Calculations on Al on Sb's site in stibnite Sb2S3 (Pnma) (on the 4c site with 5 S neighbours at a mean 2.70 Å) with DD-RSH-CAM (remark: a further charge may be stable; a charge may not be stable; a lower state may be missing) yield a highest stable defect charge state of 0.00 e and a q_min (lowest stable charge state) of -2 e.

Calculations on an In atom (bonded to 5 O; to 6 O without the defect; 2.55 Å from the defect) at an O vacancy holding two H (charge 0; as two H on metals; the missing O was bonded to 2 In and 2 Ga; nearest metals Ga at 1.8 Å, In at 2.3 Å, Ga at 2.5 Å, In at 2.6 Å and Ga at 3.5 Å) in amorphous In-Ga-O with In:Ga = 3:1 with r²SCAN (remark: such values missed their lab check, which had only other elements; a learned potential made the glass; the sign means little, as η is near 1) yield a ¹¹⁵In NMR quadrupolar coupling parameter C_Q of -218 MHz and an asymmetry parameter of the nuclear quadrupole interaction of 0.94.